First-principles data

La₂YSc in R3m by SevenNet-0 (machine-learned potential) → C44 5.25 GPa, ν (Hill average) 0.435, vL (polycrystal) 2.714 km s⁻¹, isotropic aggregate VS 0.918 km s⁻¹, Debye temperature from elastic constants 96.96 K
infinite-layer CaCuO₂, Bi substitutional on Ca (Bi_{Ca}), 1 in 8 by GGA-PBEsol → near-Fermi-level density of states (DOS, window half-width ≈ 0.4 eV) 0.164 states/eV per atom
NbAu4 in R-3m, (10-11) surface, 10.0 Å film by LDA → electron work function 4.90 eV
HfZrAu₂ in P4mm, neutral Hf vacancy (V_{Hf}), 32-atom cell, from the pure elements by vdW-DF3-opt2 (remark: doubtful: it includes the strain energy of another functional's geometry) → formation energy E_f 3.21 eV